DFT results

Within scalar-relativistic r2SCAN, an isolated pair of neutral Co and Pd atoms (lowest electronic state found, classical scattering by the repulsive part of the potential, by centre-of-mass energy) (remark: not checked against measurements) is found to have a momentum transfer cross-section σ_mt at a collision energy of 100 eV of 3.89 Å², a momentum transfer cross-section σ_mt at a collision energy of 300 eV of 2.47 Å², a momentum transfer cross-section σ_mt at a collision energy of 1000 eV of 1.39 Å² and a momentum transfer cross-section σ_mt at a collision energy of 3000 eV of 0.757 Å².
The reaction [C2H3O2]* + Ta(NMe2)5 → NMe2* + [C2H3O2]Ta(NMe2)4 (Ta(NMe2)5 = pentakis(dimethylamido)tantalum) at a full inhibitor layer of acetic acid (bound by AcOH + OH* → C2H3O2* + H2O; 3.4 per nm²) on amorphous SiO2 with 4.1×10¹⁴ OH/cm² (1.45 nm² cell, gas at 10 Pa) was studied in transition-state theory on HSE06-D3(BJ)//r2SCAN+rVV10 (remark: not checked against measurements; from a constrained structure, not a true saddle; one patch of a glass that a learned potential made; the slab has a lower form; with estimated vibrations), where its log10 of the net rate per site in s⁻¹ at 150 °C, ignoring competing reactions equals -26.3, its log10 of the net rate per site in s⁻¹ at 250 °C, ignoring competing reactions equals -22.2 and its log10 of the net rate per site in s⁻¹ at 350 °C, ignoring competing reactions equals -19.4.
Within DD-PBE0 on HSE06 geometries, W on In's site next to a vacancy of Ga in InGaZnO4 in P2/m (Ga and Zn ordered in rows, charge +1, spin 1/2, on the In site with 6 O at a mean 2.19 Å, about C1 symmetry, nucleus: Zn with 4 O at 1.94 to 2.00 Å, 1.97 Å from the atom with the most spin) (remark: not fully relaxed; the isotropic part lacks core polarization) is found to have an isotropic part of the zinc-67 hyperfine coupling of -17.1 MHz and a ⁶⁷Zn anisotropic hyperfine constant b (A∥ = a + 2b) of -1.96 MHz.
the gas-phase reaction GeH2(SMe2) → GeH2 + Me2S was studied in a collision-limit estimate on r2SCAN-D4//PBE0-D3(BJ) (remark: not checked against measurements), where its upper bound on log10(k∞/s⁻¹) at 200 °C equals 4.4, its upper bound on log10(k∞/s⁻¹) at 300 °C equals 6.6 and its upper bound on log10(k∞/s⁻¹) at 400 °C equals 8.1.
Within r2SCAN+rVV10, the reaction BH3(g) + H* → BH2* + H2(g) (exchange with a surface group; the two bonds swap partners) at a surface Si atom on H-covered Si(001)-2×1 (2.36 nm² cell) (remark: other bonds change too) is found to have a zero-point energy correction to the reaction energy from the separated reactants to the separated products of -0.09 eV.
Within DFT (PBEsol), the polar Pca2₁ phase of Hf0.5Zr0.5O2 with 6.25 cat.% Ge ((001) film at 0% biaxial strain, one quasi-random Hf15Zr15Ge2O64 cell, single domain, axis 1 the long one and 3 along the polarization as counted from fluorite) (remark: not checked against measurements) is found to have a d33,eff of a clamped film along the film normal of -4.43 pm/V.
Within DFT (PBEsol), Ti substituting for Sc at the Σ3 (112)[1-10] symmetric tilt grain boundary in L12 Al3Sc (one solute atom per 1.64 nm²) (remark: not checked against measurements; the cut leaves faces that lie above the crystal's plain ones) is found to have a change in Griffith work of interfacial separation per solute atom (Rice-Wang, negative if embrittling), solute kept at the site where cleavage finds it of 0.68 eV.
e + C2F5Br → Br + C2F5+ + 2e (dissociative ionization, gas phase) (parent molecule: bromopentafluoroethane) was studied in PBE0-D3(BJ)//ωB97X-D3(BJ), where its 0 K thermochemical threshold energy equals 12.12 eV.